Simulation summary

Crystal, Case, Theory, Remark, Anion-aligned VBM shift from the wurtzite film [eV], "Conduction band minimum relative to that of the wurtzite film, aligned at the anions [eV]"
layered hexagonal (held flat) GaN with B on 4.17% of the cation sites, "clamped to the wurtzite phase's (0001) plane at +1% biaxial strain, one quasi-random Ga46B2N48 cell", HSE06 on r²SCAN+rVV10 geometries, not checked against measurements, 0.12, 0.12